Task: estimate the HSE result for Cs2RbFeF6 in I4/m (spins alternating (101) planes).
Answer: net magnetic moment 0.00 μB per atom

Q: What does GGA-PBEsol give for Cu2NbVO6 in R3, No. 146 (uniaxially strained by -4.5% along [0001])?
A: The volume is 10.1 Å³ per atom.

Q: What does SevenNet-l3i5 (machine-learned potential) give for Pt4FeZn3 in I4/mmm, No. 139?
A: The elastic constant C44 is 47.62 GPa, the Poisson's ratio (Hill average) is 0.391, the longitudinal speed of sound in a polycrystal is 4.045 km/s, the transverse speed of sound in a polycrystal is 1.711 km/s and the elastic Debye temperature is 236.5 K.

Task: estimate the PET-MAD-S 1.6+D3(BJ) (machine-learned potential) result for Li4HF3 in Pm-3m, No. 221 (uniaxially strained by +0.75% along [111]).
Answer: energy relative to the unstrained cell 0.204 meV/atom and uniaxial stress, positive in tension 1.093 GPa

Q: What does MACE-MPA-0 (machine-learned potential) give for CaRh2Sn7 in I4/mmm, No. 139?
A: The volume is 24.0 Å³ per atom.

Q: What does PET-OMat-S (machine-learned potential) give for VRu8 in I4/mmm?
A: The volume is 13.8 Å³ per atom.

Q: What does HSE give for CaZnAsH in R-3m, No. 166?
A: The computed smallest direct gap is 2.668 eV.

Task: estimate the GGA-PBEsol result for TiW2Mn in P4/nmm, No. 129 (remark: doubtful: two programs disagree under PBEsol).
Answer: extinction coefficient at 589 nm 3.785 and extinction coefficient at 193 nm 3.100